* HgMoNSb in P3m1, no. 156: DFT-PBE density of states N(E) averaged over approximately EF ± 0.2 eV 0.505 states/eV per atom, Fermi velocity averaged over the Fermi surface 4.507 10⁵ m/s
* Pt3TeSSe4, sheet, +1.6% uniaxial strain along a shortest lattice vector: DFT-PBEsol (remark: doubtful) ionisation energy 5.80 eV
* ZnTi2P2Cl2 in Cm, no. 8: DFT-PBEsol volume per atom 19.0 Å^3/atom
* calcite calcium carbonate in R-3c, no. 167: r²SCAN+D3(BJ)-ATM theoretical minimum direct band gap 5.917 eV